Calculated properties

reaction Al(acac)Cl* → Al(acac)* + Cl* on Al-terminated RuAl(100), acac: acetylacetonate by RPBE//rev-vdW-DF2 (remark: this method puts whole depositions too far uphill) => reaction energy with each species adsorbed separately 0.56 eV
nickel monoaluminide (space group Pm3̄m), Ar interstitial migration, at the highest saddle for diffusion in three dimensions, Ar next to 2 Ni and 3 Al, host Al displaced off the lattice sites by r²SCAN => nearest Ar–Ni separation 2.10 angstrom, nearest Ar–Al separation 2.16 angstrom, distance from Ar to the nearest ideal Al lattice site (vacant) 1.44 angstrom, site-to-site distance d for the Ar jump 1.05 angstrom
H-covered (0001̄) surface of the 4H polytype of SiC, with bilayer steps, reaction AlCH3(g) + H* → AlH(CH3)* (insertion in a surface bond) at a surface Si atom at a step's edge, 2.62 nm² cell by rev-vdW-DF2//r2SCAN+rVV10 (remark: not checked against measurements) => E_ads of the unreacted molecule (negative = bound) -0.43 eV, ΔE_rxn from the separated reactants to the product -1.08 eV
the gas-phase reaction CH3F → CH3 + F by ωB97M(2)//PBE0-D3(BJ) (remark: not checked against measurements) => enthalpy change for the reaction at 298 K 459.5 kJ/mol
gas-phase ion-pair formation e⁻ + InMe(PH3) → InMe⁻ + PH3⁺ + e⁻ by PBE0-D3(BJ)//ωB97X-D3(BJ) (remark: not checked against measurements) => thermochemical onset at 0 K 9.67 eV
amorphous phase of In-Ga-Zn-O with 3:1:2 cation stoichiometry, O atom (bonded to 1 In, 1 Ga and 1 Zn; 2.84 Å from the defect) at an O vacancy (charge +2; the missing O was bonded to 1 In and 3 Zn; nearest metals Zn at 2.2 Å, In at 2.3 Å, Zn at 2.5 Å, Zn at 2.5 Å and Zn at 3.4 Å) by HSE06 on r2SCAN geometries (remark: such values missed their lab check; a learned potential made the glass) => ¹⁷O C_Q 4.99 MHz
decomposition of the TaBr adsorbate to Ta and Br adatoms on silicon-terminated TaSi₂(101̄2) by harmonic transition-state theory on RPBE//rev-vdW-DF2 => log10(kf/s⁻¹) at 200 °C -4.8, log10(kf/s⁻¹) at 300 °C -1.8, log10(kf/s⁻¹) at 400 °C 0.3, base-10 logarithm of the per-site reverse rate constant in s⁻¹ at 300 °C and unit coverages 10.6
B4 zinc monoxide, vacancy–Cu defect pair (V_{Zn}–Cu_{Zn}), charge 0, spin 3/2, about C1 symmetry, nucleus: O with 3 Zn at 2.00 to 2.01 Å, 3.89 Å from the atom with the most spin by HSE (remark: sensitive to the k-mesh) => oxygen-17 hyperfine interaction tensor eigenvalue closest to zero 23.7 MHz, intermediate-magnitude principal value of the ¹⁷O hyperfine tensor 23.9 MHz, ¹⁷O A-tensor eigenvalue of largest magnitude -103 MHz, core spin-polarisation contribution to A_iso(¹⁷O) 36.5 MHz
m-zirconium(IV) oxide, H–C defect pair (Hᵢ–C_{O}), charge +3, at a 3-fold site of O, C1 symmetry by r²SCAN => carbon–hydrogen bond distance in the defect center 1.088 angstrom, net μ_spin 0 μ_B
pair of neutral Br and Zr atoms in vacuum, lowest electronic state found, head-on collision, by centre-of-mass energy by scalar-relativistic ωB97M-V (remark: not checked against measurements) => r_min(E = 1 eV) 1.870 angstrom, r_min(E = 3 eV) 1.803 angstrom, r_min(E = 10 eV) 1.651 angstrom, r_min(E = 30 eV) 1.437 angstrom, r_min(E = 100 eV) 1.149 angstrom, r_min(E = 300 eV) 0.879 angstrom
gas-phase dissociative ionization e⁻ + Ru(CO)(CNMe) → Ru(CO)⁺ + CNMe + 2 e⁻, CNMe: methyl isocyanide by PBE0-D3(BJ)//ωB97X-D3(BJ) (remark: not checked against measurements; a ground state's spin is unsure) => thermochemical onset at 0 K 9.43 eV
Cu_i in amorphous GeSe₂, charge +1, mean over cells by r²SCAN (remark: a learned potential made the glass) => Bader charge on the copper (Cu) atom at the migration transition state 0.41 e, total spin magnetic moment at the top of the migration barrier 0 μ_B, NN distance of Cu (migration transition state, TS) 2.34 angstrom, E_strain(TS) of the amorphous host, migration 0.29 eV
alpha-quartz SiO2 (space group P3221), F on O's site, net spin 1 μB at charge 0 and 0 μB at charge -1, in a metastable form at charge 0 by HSE (remark: one charge is never the lowest (negative U); it has rearranged away from the named sites; one vibration describes it poorly; such values missed their lab check) => Huang–Rhys factor for lattice relaxation after the charge-state change -1 → 0, evaluated in charge state 0 110, effective phonon energy at charge 0, 0/-1 configuration coordinate 23 meV, Huang–Rhys factor for lattice relaxation after the charge-state change 0 → -1, evaluated in charge state -1 81, effective phonon energy at charge -1, 0/-1 configuration coordinate 35 meV, free-to-bound emission linewidth at 0 K (hole capture in charge state -1) 0.64 eV
freestanding Ga₂O₃ membrane with (001) faces and 4 cation layers, taken from the β polymorph (C2/m), indexed on a 12.2 × 3.0 × 5.8 Å cell, bare by r2SCAN+rVV10 (remark: not checked against measurements; it may have no barrier to the lower form; only metastable) => γ_surf (mean of both faces) 2.08 J m⁻², energy relative to the bulk β (C2/m) phase 605.1 meV per cation, relative energy (vs. this slab's lowest-energy structure found) 112 meV per cation, unsigned vacuum potential jump ΔV_vac between opposite faces 1.42 eV
otherwise H-passivated Si(001)-2×1 surface, reaction H* + Br* → HBr(g) (recombinative desorption) at the two atoms of one dimer (Si-H and Ge-Br), 2.36 nm² cell by transition-state theory on HSE06-D3(BJ)//r2SCAN+rVV10 (remark: r2SCAN+rVV10 missed its lab check on barriers; the products lie above the transition state; the saddle may be that of another motion) => log10 k (k in s⁻¹) at 400 °C -4.0, log10 k (k in s⁻¹) at 600 °C 0.2, log10 k (k in s⁻¹) at 800 °C 2.9, log10 k (k in s⁻¹) at 1000 °C 4.7
low-density non-crystalline InGaZnO₄ (mass density 5.53 g/cm³), O atom (bonded to 1 In, 1 Ga and 2 Zn; 3.21 Å from the defect) at an O vacancy (charge +2; the missing O was bonded to 2 In, 1 Ga and 1 Zn; nearest metals Ga at 2.2 Å, In at 2.3 Å, In at 2.6 Å, Zn at 3.7 Å and Zn at 3.7 Å) by LAK on r2SCAN geometries (remark: such values missed their lab check; a learned potential made the glass; includes a lasting rearrangement of the glass) => ¹⁷O C_Q -3.54 MHz
adsorbed aluminum atom on the Al-terminated surface of (111̄)-oriented C2/m CuAl, top atoms shifted to the lowest form found in the cut's own cell, cell with β = 125° by r²SCAN (remark: not checked against measurements; its lowest form is Al vacancy plus 2 × Al adatom; a lower form of the defect may exist; this form of the face wouldn't be stable in equilibrium; the path runs obliquely to this direction) => Vineyard frequency prefactor, hop along [11̄0] 160 THz, unstable-mode frequency at the saddle point, [11̄0] hop (magnitude) 2.6 THz
2H-moly disulfide (space group P6₃/mmc), substitutional Ca impurity at the Mo site by r2SCAN+rVV10 (remark: the spin is unsure) => number of unpaired spins in charge state 0 2, local magnetic moment on the Ca atom in charge state 0, within its PAW sphere 0.04 μ_B
bond scission of adsorbed CH₃C(O)CHCCHCH that gives CH₃C(O)CHCCHC* and H* on iridium (111) by r2SCAN+rVV10//rev-vdW-DF2 (remark: not checked against measurements) => reaction energy with each species adsorbed separately 0.01 eV
gas-phase dissociative ionization e⁻ + Rh(Me-amd)(CO)2 → Rh(Me-amd)(CO) + CO⁺ + 2 e⁻, Me-amd: N,N'-dimethylacetamidinato by r2SCAN-D4//ωB97X-D3(BJ) (remark: not checked against measurements) => thermochemical onset at 0 K 16.31 eV
clean Mo(110), reaction [C4H9S]* + HfCl4 → Cl* + [C4H9S]HfCl3* at a full inhibitor layer of butanethiol (bound by BuSH → C4H9S* + ½ H2; 5.9 per nm²), less one molecule per cell,, 1.54 nm² cell by optB88-vdW//r2SCAN+rVV10 (remark: not checked against measurements; the separated products may be too high) => energy of the separated products relative to the separated reactants 1.16 eV
W in place of one N atom 4.8 Å below the N-terminated ε-TaN(10-11) surface, W relaxes off the site by rev-vdW-DF2 (remark: this method missed its lab check on pure metals; metastable, as a structure with a displaced host atom lies over 1 eV lower) => substitution energy (W taken from solid W, N returned to gaseous NH3 minus 3/2 H2) 9.87 eV
F-adsorbed Cu(111) (θ = 18.2 F/nm², initially adsorbate-free surface), 0.66 nm² cell by r2SCAN+rVV10 (remark: a rebuilt layer, which a real surface needn't reach) => N_broken (back bonds, per cell) 24
crystalline SiGe (F-43m) containing 6.25 Tl_Si impurities per hundred Si sites (1.5×10²¹ cm⁻³), ordered alloy, periodic array of neutral dopants, at the undoped r2SCAN lattice by r²SCAN (remark: not checked against measurements) => direction-averaged linear strain of the lattice at zero stress 0.654 %, linear lattice strain per unit dopant concentration 4.46 Å^3, calculated lattice-strain contribution to the doping-induced band gap change 0.030 eV
calcium substituting for gallium at the 180-degree domain wall on (213̄0) in wurtzite GaN, an IDB* with a kink every 2½ cells, whose step moves those kinks, charge -1, one defect per 87 Å² of wall by r2SCAN on r2SCAN+rVV10 geometries (remark: not checked against measurements) => domain-wall motion barrier without the defect, for the same wall area 1.135 eV
gaseous MgBr(OH)⁻, doublet, anion of: bromo(hydroxo)magnesium by ωB97X-D3(BJ) => internuclear separation R(Mg–Br) 2.496 angstrom, internuclear separation R(Mg–O) 1.875 angstrom, Br–Mg–O angle 116 °
gas-phase dissociative electron attachment e⁻ + CuF(dmap) → Cu(dmap) + F⁻, dmap: 1-dimethylamino-2-propoxo by ωB97M-V//ωB97X-D3(BJ) (remark: not checked against measurements) => thermochemical onset at 0 K 1.15 eV
amorphous Si₃N₄ (NH₂: 4.3 nm⁻², NH: 4.3 nm⁻²), O atom (in a molecule with no bond to the surface; bonded to H and C; donating an H bond to N) of intact adsorbed HCOOH, coverage 0.86 per nm² by r2SCAN ΔSCF on r2SCAN+rVV10 geometries (remark: not checked against measurements; one small patch, and a learned potential made the glass; the surface is metastable, as it has a lower form) => O 1s binding energy shift relative to O bonded to H and C in gas-phase HCOOH -3.69 eV, initial-state part of the O 1s shift (relative to O bonded to H and C in gaseous HCOOH) -1.72 eV, final-state (screening) part of the O 1s shift (relative to O bonded to H and C in gaseous HCOOH) -1.97 eV
ordered Hf₀.₅Zr₀.₅O₂ (space group Pc), substitutional S impurity at the O site, polar orthorhombic phase, Hf and Zr in alternate (001) planes, charge 0, on the O site with 2 Hf at 2.04 to 2.14 Å and 1 Zr at 2.17 Å, atom: Hf with 6 O at 2.06 to 2.24 Å and 1 S at 2.35 Å, 2.4 Å from the defect by r²SCAN => ground-state Bader charge of Hf 2.53 e, Δq_Bader(Hf) relative to the pristine bulk -0.13 e
clean Co(0001), reaction [C4H9S]* + HfCl4 → Cl* + [C4H9S]HfCl3 at a full inhibitor layer of butanethiol (bound by BuSH → C4H9S* + ½ H2; 6.1 per nm²), 1.47 nm² cell by optB88-vdW//r2SCAN+rVV10 (remark: not checked against measurements; the separated products may be too high) => energy of the separated products relative to the separated reactants 1.15 eV
an isolated pair of neutral Co and Nb atoms, lowest electronic state found, classical scattering by the repulsive part of the potential, Nb striking Co at rest, by laboratory energy by scalar-relativistic r2SCAN (remark: not checked against measurements) => stopping cross section due to elastic nuclear collisions at 258 eV 436 eV Å², stopping cross section due to elastic nuclear collisions at 773 eV 855 eV Å², stopping cross section due to elastic nuclear collisions at 2576 eV 1660 eV Å², stopping cross section due to elastic nuclear collisions at 7729 eV 2640 eV Å²
adsorbed AlI₃ on Al-terminated θ-CuAl₂(001) by r2SCAN+rVV10//rev-vdW-DF2 (remark: the same calculation in rev-vdW-DF2 missed its lab check; some starts fell apart, so it may be short-lived) => adsorption energy (negative values indicate binding) -2.13 eV, formation energy referenced to solid Al and gas-phase HI and H₂ -4.97 eV